{"formula": "Cd-substituted m-phase ZrO2 (P21/c) with a Cd cation fraction of 9.38% and a compensating O-vacancy fraction of 4.69%", "case": "zero external stress, random alloy modelled by one Zr29Cd3O61 SQS", "xc": "r2SCAN+rVV10", "Cd effective coordination number": 5.6, "mean interatomic distance from Cd to its bonded neighbors [Å]": 2.270, "Zr effective coordination number": 6.4, "mean interatomic distance from Zr to its bonded neighbors [Å]": 2.132, "O effective coordination number": 3.4, "mean interatomic distance from O to its bonded neighbors [Å]": 2.141}